DFT results

DFT (r2SCAN) gives silicon diffusion in bulk face-centered cubic iridium (remark: this method missed its lab check) a sum of migration energy and any defect formation energy of 3.21 eV.